Crystal & Symmetry & System & Method & Remark & Result \\
\hline
Pt9Zn2Sb & P4/mmm, no. 123 & phosphorus in an interstitial position & LDA & - & binding energy of one added P atom -0.58 eV; volume that one added P atom takes up 24.2 Å³; change of the cell's net moment with one P atom added 0.00 μB \\
Rh2GaGe2 & P-3m1, no. 164 & - & r2SCAN & - & volume 15.7 Å³ per atom \\
Ti2Nb5Mo4 & C2/m, no. 12 & - & r2SCAN & - & volume 16.8 Å³ per atom \\
Hf5Al3C & P63/mcm & (10-10) surface & r2SCAN & on (10−10), O next to Al and Hf, H to Hf & energy of H2O's fragments side by side in r2SCAN -2.91 eV \\
NaLi23Nb8O32 & Cm, no. 8 & - & HSE06 & - & magnetic moment 0.00 μB per atom \\
HfSeS & P3m1 & - & r²SCAN+D4 & - & exfoliation energy 13.5 meV/Å²; depth of a free layer's highest filled level below the vacuum's 6.126 eV; net moment of a free layer 0 μB per nm²; theoretical excess of a free layer's least direct gap over its band gap 0.77 eV; theoretical excess of a free layer's band gap over the crystal's 0.13 eV \\
Pt5Cu & C2/m, no. 12 & - & r2SCAN & - & mean surface energy of the equilibrium shape 1.77 J/m²; flatness of the equilibrium shape 1.012; elongation of the equilibrium shape 1.02; sphericity of the equilibrium shape 0.92; formation energy of a 5 nm particle 0.146 eV per atom \\
Ca2GaAlO5 & Ima2 & - & r2SCAN & - & density 4.02 g/cm³; energy above competing phases 15 meV/atom; cohesive energy 5.70 eV/atom \\